Simulation summary

According to DFT-r2SCAN, hexagonal tricobalt nitride (Co3N) [P6322, hexagonal] (remark: doubtful) has a cell volume per atom of 10 Å³ per atom.

At the DFT (LDA) level, tetragonal Rh2Cu [I4/mmm, tetragonal] shows a cell volume per atom of 13 Å³ per atom.

At the MACE-MPA-0 (machine-learned potential) level, Ca4AsSe2Cl [I4/mmm] shows an enthalpy of formation of -1.9 eV/atom.

According to DFT-r2SCAN, Mo2IrRh [P4/mmm] has a room-temperature resistivity of 7 uOhm cm.

According to DFT-HSE06, tetragonal CaNiGeSi2 [I4mm, tetragonal] (remark: without LO-TO splitting) has a highest phonon wavenumber at q = 0 (without LO–TO splitting) of 342 cm-1.

At the MS-B86bl level, cubic beryllium oxide (BeO) [F-43m, cubic] ((110)-plane biaxial strain: -1%) shows an E_strained − E_unstrained of 2.469 meV per atom and a mean in-plane stress σ∥ (positive = tensile) of -5.239 GPa.

According to DFT-PBEsol, tetragonal WRuIr2 [I4/mmm, tetragonal] has a frequency of the lowest Γ-point optical mode (negative values denote imaginary frequencies) of 125.9 cm-1, a ρph(300 K) in the ab plane of 17.46 uOhm cm, a phonon contribution to the c-axis resistivity at 300 K of 12.72 uOhm cm, a total EPC strength λ of 0.517 and an electronic MFP λe (T = 300 K) of 6.748 nm.

At the DFT-r2SCAN level, tetragonal Lu2SiGeS2 [P-4m2, tetragonal] shows a cell volume per atom of 19 Å³ per atom.

According to DFT-PBEsol, cubic Mn2CoSn [F-43m, cubic] (+1.2% strain applied along the [111] axis) (remark: doubtful) has a cell volume per atom of 13 Å³ per atom.

According to DFT-PBEsol, tetragonal Al3PTe2 [I4/mmm, tetragonal] has a frequency of the lowest Γ-point optical mode (negative values denote imaginary frequencies) of 47.19 cm-1.

According to rVV10, TlF [P4/nmm] (remark: without LO-TO splitting) has a highest phonon wavenumber at q = 0 (without LO–TO splitting) of 202 cm-1.

According to DFT-PBEsol, orthorhombic Y2AgSi [Amm2, orthorhombic] has a frequency of the lowest Γ-point optical mode (negative values denote imaginary frequencies) of 107.4 cm-1, a total EPC strength λ of 0.262 and an electronic MFP λe (T = 300 K) of 4.837 nm.

According to MACE-MPA-0 (machine-learned potential), cubic MgRh3B [Pm-3m, cubic] has a cell volume per atom of 14 Å³ per atom.

According to PET-MAD-S 1.6 (machine-learned potential), rhombohedral NaBe4As3 [R-3m, rhombohedral] (remark: without LO-TO splitting) has a highest phonon wavenumber at q = 0 (without LO–TO splitting) of 608 cm-1.

According to SevenNet-0 (machine-learned potential), tetragonal HfPtAu2 [P4/mmm, tetragonal] has a frequency of the lowest Γ-point optical mode (negative values denote imaginary frequencies) of 41.31 cm-1.

At the MACE-MPA-0 (machine-learned potential) level, rhombohedral HgAl4As4S [R3m, rhombohedral] (remark: without LO-TO splitting) shows a highest phonon wavenumber at q = 0 (without LO–TO splitting) of 410 cm-1.